Computed values

* monoclinic CaAuZn11 [C2/m]: DFT (r2SCAN) magnitude of CQ(Au) 38.3 MHz, highest pure quadrupole resonance frequency of gold 19.6 MHz
* orthorhombic YbNiIr [Imma]: DFT (r2SCAN) magnitude of CQ(Ir) 453 MHz, highest pure quadrupole resonance frequency of iridium 229 MHz
* RuAuAl2 [Cmmm]: DFT (r2SCAN) magnitude of CQ(Au) 290 MHz, highest pure quadrupole resonance frequency of gold 164 MHz
* orthorhombic ZnPt2AuO6 [Cmmm]: DFT (r2SCAN) magnitude of CQ(Au) 442 MHz, highest pure quadrupole resonance frequency of gold 223 MHz